Computed values

When an In atom (neighbours O at 2.05, 2.13, 2.13, 2.14 and 2.21 Å; nearest metal In at 3.04 Å; 5.75 Å from the defect) at an O vacancy holding two H (charge +1; as H2; the missing O was bonded to 2 In and 2 Zn; nearest metals In at 2.1 Å, Zn at 2.3 Å, In at 2.6 Å, Zn at 3.0 Å and Ga at 3.4 Å) in amorphous InGaZnO_x (In/Ga/Zn molar ratio 1/1/2) is calculated with HSE06 on r2SCAN geometries (remark: not checked against measurements; a learned potential made the glass; it may ionize in a larger cell; this method's Ga and In couplings were 30 to 70% too small in two measured radicals; the isotropic part lacks core polarization; this form is never the stable one in HSE06), the isotropic part of the ¹¹⁵In hyperfine tensor is 104 MHz, the smallest-magnitude principal value of the ¹¹⁵In hyperfine tensor is 102 MHz, the A$_{mid}$(¹¹⁵In) (hyperfine principal value of intermediate magnitude) is 102 MHz and the largest-magnitude eigenvalue of the In-115 hyperfine matrix is 109 MHz.

We ran CCSD(T)//ωB97X-D3(BJ) on the gas-phase oxidative-addition pathway from RhCl(CO) + H$_{2}$O to RhH(OH)Cl(CO) (remark: the same calculation in ωB97M-V missed its lab check on transition metals' reaction enthalpies) and found that its 298 K reaction enthalpy is -15.2 kJ mol⁻¹.

We ran r2SCAN+rVV10 on the etch step (*O)SiF3 + CHF3(g) → *OCHF2 + SiF4(g) (CHF3 breaking the last Si-O back bond; once the site has reacted with 1 HF) on amorphous SiO$_{2}$ slab carrying 4.1 F atoms per nm² of surface (Si center with bond distances of 1.56, 1.57 and 1.57 Å to F and 1.61 Å to O before reaction, 1.61 Å bond cleaved, 1.45 nm² simulation cell) (remark: one edge is a state of the slab's back; one patch of a glass that a learned potential made; one site of one small amorphous model; the surface is metastable, as it has a lower form) and found that its bottom of the slab's unoccupied states relative to vacuum at the end of the step, with any evolved gas removed is -2.49 eV.

When solid W(C3H5N)(MeCN)Cl4 (C3H5N has SMILES C=CC[N-2]) (molecular crystal, space group P21, 2 formula units per primitive cell, an ordered model of a disordered crystal) is calculated with rev-vdW-DF2 (remark: this method missed its lab check on differences between like compounds; probably too high, as the crystal has no thermal expansion or disorder; a free molecule has an imaginary mode), the Δ$_{sub}$S at 298 K and 1 bar is 248 J/(mol K).

When an O vacancy holding one H in amorphous In-Ga-Zn oxide (In:Ga:Zn = 5:1:3) (mean over sites) is calculated with HISS + transition-state theory with r2SCAN prefactors (remark: a learned potential made the glass; not checked against measurements; in r2SCAN it would probably ionise first at some sites), the order of magnitude (log10) of the per-second rate of the lowest-barrier hop from H on metal to hydroxyl at 100 °C, charge +1 is -6.5, the order of magnitude (log10) of the per-second rate of the lowest-barrier hop from H on metal to hydroxyl at 250 °C, charge +1 is -0.9 and the order of magnitude (log10) of the per-second rate of the lowest-barrier hop from H on metal to hydroxyl at 400 °C, charge +1 is 2.3.

When gaseous SiCl3(OH) is calculated with PBE0-D3(BJ), the μ is 1.58 D, the HOMO level is -9.34 eV, the computed ε$_{LUMO}$ − ε$_{HOMO}$ is 8.69 eV, the E$_{ZPE}$ is 51.9 kJ mol⁻¹, the standard molar entropy at 298 K is 352 J/(mol K) and the calculated harmonic wavenumber of the strongest IR absorption band is 611 1/cm.

We ran ωB97M-V//r2SCAN+rVV10 on the reaction O-H* + Hf(MeCp)2Me2 → O-Hf(MeCp)2Me* + CH4 (Hf(MeCp)2Me2 = dimethylbis(methylcyclopentadienyl)hafnium) at a full inhibitor layer of aniline (bound by aniline + OH* → C6H6N* + H2O; 4.2 per nm²), less one molecule per cell, on a-HfO$_{2}$ (6.7 OH/nm²) (simulation cell cross-section 1.19 nm²) (remark: not checked against measurements; a surface atom is drawn up, over an unknown barrier; an unconfirmed saddle; one patch of a glass that a learned potential made) and found that its E$_{TS}$ relative to the separated reactants is 1.25 eV, its activation energy from the adsorbed state is 2.23 eV and its E$_{TS}$(inhibited) − E$_{TS}$(uninhibited), each at its best site is 1.69 eV.

When a surface Mo atom (bonded to 10 Mo, and to Si of the adsorbate; 0.1 Å above the adsorbate-free surface's top heavy atom; one of 2 alike) beside reacted SiH2I2 (split into Si (on Mo), 2 × H (on Mo) and 2 × I (on Mo)) on clean Mo(110) (0.89 nm⁻² coverage) is calculated with RPBE ΔSCF on r2SCAN+rVV10 geometries (remark: its lab check passed, but had no case like this; other products may be lower), the Mo 3d5/2 binding energy (referenced to the Fermi level, calibrated to one measured line) is 227.80 eV and the XPS chemical shift of Mo 3d5/2 from the substrate component is -0.10 eV.

We ran PBE0-D3(BJ) on the gas-phase reaction GeMe(OH)3 → Ge(OH)3 + Me and found that its bond dissociation enthalpy at 298 K is 332.6 kJ mol⁻¹ and its entropy change of the reaction at 298 K and 1 bar is 165 J/(mol K).

We ran HSE06 on r2SCAN geometries on an O atom (bonded to 1 In and 2 Ga; 2.77 Å from the defect) at interstitial H (charge +1; as a hydroxyl; nearest metals Ga at 2.4 Å, In at 2.5 Å, In at 2.7 Å, In at 2.9 Å and In at 3.0 Å) in a-InGaZnO$_{4}$ (remark: such values missed their lab check; a learned potential made the glass) and found that its ¹⁷O quadrupolar coupling constant C_Q is 5.57 MHz.

We ran r²SCAN on a freestanding (100) thin film (t = 0.69 nm) of NbAs in I4$_{1}$md (slab of 4 atomic layers, ordered H adlayer (2.4 atoms/nm²) on the top surface) (remark: not checked against measurements) and found that its E$_{ads}$ per H atom (vs. ½ H$_{2}$, negative = exothermic, ZPE excluded) is -1.32 eV.

We ran r2SCAN-D4//ωB97X-D3(BJ) on the gas-phase oxidative addition Mo(CH2CHCH2)Cp(CO) + SiH2Cl2 → Mo(CH2CHCH2)(SiH2Cl)CpCl(CO) (remark: the same calculation in ωB97M-V missed its lab check on activation energies; part of the path wasn't followed, so the barrier may be higher) and found that its Δ‡H at 298 K (singlet PES, referenced to separated reactants) is -23.9 kJ mol⁻¹.

When LiTaO3 in R3c (LiNbO3-type structure, in shear on (01-12) along [01-1-1], other stresses relaxed) is calculated with r²SCAN (remark: not checked against measurements), the engineering shear strain γ at the ideal shear strength is 14.9 %.

When the gas-phase DI channel e⁻ + SnOF$_{2}$ → 2e⁻ + SnOF⁺ + F is calculated with ωB97M-V//ωB97X-D3(BJ) (remark: not checked against measurements; a ground state's spin is unsure), the thermodynamic threshold (T = 0 K) is 13.81 eV.

When interstitial O near the interface of amorphous Al2O3 on amorphous InGaZnO4 (1.5 Å into the amorphous InGaZnO4 from interface 1, bonded to 1 O at charge +2, bonded to 1 Al + 1 Ga at charge -2) is calculated with HISS (remark: one site in one model; includes a wider rearrangement of the stack; not converged with the cell's size; the same calculation in HSE06 missed its lab check), the Hubbard U of the defect level, U_eff, with q = +1 as the middle charge state is 1.17 eV.

When the gas-phase dissociative ionization e⁻ + MoCpCl → MoCp⁺ + Cl + 2 e⁻ is calculated with ωB97M-V//ωB97X-D3(BJ) (remark: not checked against measurements), the thermodynamic threshold (T = 0 K) is 11.06 eV.

When diffusion of the Al self-interstitial along the coincidence interface of Al-terminated θ-CuAl2(001) with two sheets of graphene (matched at 3:20 surface cells, rotated by 15°, graphene strained by 3.5% and -0.4%) is calculated with r2SCAN+rVV10 (remark: the same calculation in r2SCAN missed its lab check; an idealized interface; the defect's lowest form includes an antisite, and might come apart), the lowest activation energy for migration along the boundary minus that in the bulk is -0.59 eV and the migration barrier in the easiest direction minus the bulk's, plus the segregation energy is -1.11 eV.

When a 4-atom Sb cluster on bare TiN(111), ending in Ti (lowest flat-lying form) is calculated with GGA-PBEsol (remark: includes a change of the slab's own moment; the slab's magnetism may be an artefact), the shortest Sb-Sb distance in the cluster is 3.39 Å, the min. distance to a surface titanium atom is 2.78 Å, the net Bader charge of the cluster is -3.00 e, the Σm_Hirshfeld over the cluster atoms (spin only) is 0.0 μ_B and the cluster–support adhesion energy, E$_{adh}$ (gas-phase cluster fixed in the adsorbed geometry as reference, positive for binding) is 17.06 eV.

We ran r2SCAN-D4//PBE0-D3(BJ) on the gas-phase reaction Zr(SiH3)Cl3 → ZrCl3 + SiH3 (remark: not checked against measurements) and found that its bond dissociation enthalpy at 298 K is 217.5 kJ mol⁻¹.

We ran GGA-PBEsol on the 8-formula-unit SrTiO$_{3}$ perovskite supercell with 7 Ba substituted for Sr (constant-strain, single-domain values at 0 K for one stress-free quasirandom R3m structure, pseudocubic axes ordered a ≤ b ≤ c) (remark: the same calculation in r2SCAN+rVV10 missed its lab check; the cell is polar, so this may be a frozen ferroelectric's response; omits the quantum motion that keeps real SrTiO3 non-polar) and found that its average static dielectric constant is 65.2, its static dielectric constant ε$_{0}$ in the a direction is 65.2, its total (electronic + ionic) dielectric constant along b is 65.2 and its static permittivity parallel to the c axis is 65.2.

When Rh incorporated on the Ga sublattice in GaN is calculated with DD-RSH-CAM, the d$_{min}$(Rh–N), q = -1 is 2.12 Å and the off-center displacement of Rh (charge state -1) is 0.03 Å.

When wz-AlN:Ca,Hf with 4.17% Ca and 4.17% Hf as percentages of all cation sites (fully relaxed, single Al$_{44}$Ca$_{2}$Hf$_{2}$N$_{48}$ SQS, single domain) is calculated with r2SCAN+rVV10 (remark: not checked against measurements), the e33 is 1.72 C/m2, the e31 is -0.63 C/m2, the e15 is -0.33 C/m2 and the thin-film piezoelectric stress constant e31,f (clamped) is -1.24 C/m2.

When monoclinic (P21/c) ZrO2 with Nd on 6.25% of the cation sites and compensating vacancies on 1.56% of the O sites (stress-free, one quasi-random Zr30Nd2O63 cell) is calculated with r2SCAN+rVV10, the lattice parameter β of the monoclinic cell is 98.7 degrees and the volume per cation is 35.50 Å³.

When the reaction Mo(CO)6 → MoC6O6(NH2)* (in which the surface's Si-N bond parts, with what it took from the surface in brackets) at a full inhibitor layer of benzotriazole (bound by benzotriazole + NH2* → C6H4N3* + NH3; 3.4 per nm²), less one molecule per cell, on a-Si$_{3}$N$_{4}$ surface bearing 4.3 NH$_{2}$ groups and 4.3 NH groups per nm² (1.16 nm² slab cell, gas phase at 10 Pa) is calculated with transition-state theory on r2SCAN+rVV10 (remark: not checked against measurements; from a constrained structure, not a true saddle; its edge-sharing tetrahedra may be unusually reactive; one patch of a glass that a learned potential made; the final products' energy is unknown; the slab has a lower form; with estimated vibrations), the log10 of the site-normalised net rate (s⁻¹) at 150 °C, parallel reactions not considered is -36.5, the log10 of the site-normalised net rate (s⁻¹) at 250 °C, parallel reactions not considered is -29.6 and the log10 of the site-normalised net rate (s⁻¹) at 350 °C, parallel reactions not considered is -24.9.